Computed values

Calculations on PdNiIn (space group P4/nmm) with DFT (r2SCAN) (remark: without LO-TO splitting) yield a highest Γ-point phonon frequency of 222 cm^-1.

Calculations on Ca3Ga2O6 (space group No. 139) (external pressure of 3 GPa) with DFT (PBEsol) (remark: without LO-TO splitting) yield a highest Γ-point phonon frequency of 707 cm^-1.

With DFT (PBEsol), we obtain for Hg2MgTe3 (space group No. 44) (remark: without LO-TO splitting) a highest Γ-point phonon frequency of 244 cm^-1.

Calculations on TaPtRhZn (space group No. 119) with DFT (PBEsol) (remark: without LO-TO splitting) yield a highest Γ-point phonon frequency of 203 cm^-1.

With rVV10, we obtain for VSn2S3Se3 (space group No. 146) (+1.2% isotropic strain within the (0001) plane) (remark: without LO-TO splitting) a highest Γ-point phonon frequency of 344 cm^-1.

With DFT (r2SCAN), we obtain for Hf2MoSiC4 (space group No. 156) (+2.25% [1-100] uniaxial strain, lateral dimensions fixed) (remark: without LO-TO splitting) a highest Γ-point phonon frequency of 762 cm^-1.

With rev-vdW-DF2, we obtain for ZrSnTe4 (space group P2/m) (remark: without LO-TO splitting) a highest Γ-point phonon frequency of 189 cm^-1.

Calculations on YIn2ScO6 (space group No. 1) with DFT (PBEsol) (remark: without LO-TO splitting) yield a highest Γ-point phonon frequency of 643 cm^-1.

With DFT (PBEsol), we obtain for MgGePAs (space group No. 24) (remark: without LO-TO splitting) a highest Γ-point phonon frequency of 362 cm^-1.

Calculations on CaGd2InS (space group No. 123) with hybrid DFT (HSE06) (remark: not the ground state; without LO-TO splitting) yield a highest Γ-point phonon frequency of 415 cm^-1.

Calculations on Ni2In3 (space group No. 164) with PET-OMat-S (machine-learned potential) (remark: without LO-TO splitting) yield a highest Γ-point phonon frequency of 209 cm^-1.

Calculations on Zr2HgI2Br2 (space group C2/m) with DFT (LDA) (remark: doubtful: it relaxed to a cell whose proportions differ from the given one's by over 8%; without LO-TO splitting) yield a highest Γ-point phonon frequency of 258 cm^-1.

With PET-MAD-S 1.6 (machine-learned potential), we obtain for Ca2Sn2SiP (space group No. 99) (remark: without LO-TO splitting) a highest Γ-point phonon frequency of 339 cm^-1.

With DFT (r2SCAN), we obtain for CsRb2SbF6 (space group No. 146) (remark: without LO-TO splitting) a highest Γ-point phonon frequency of 463 cm^-1.

With PET-OMat-S (machine-learned potential), we obtain for β-hafnium molybdate (+1.5% [100] uniaxial strain) (remark: without LO-TO splitting) a highest Γ-point phonon frequency of 945 cm^-1.

Calculations on ordered GaP0.2As0.6Sb0.2 (space group No. 160) (+2.25% [11-20] uniaxial strain) with N12 (remark: without LO-TO splitting) yield a highest Γ-point phonon frequency of 353 cm^-1.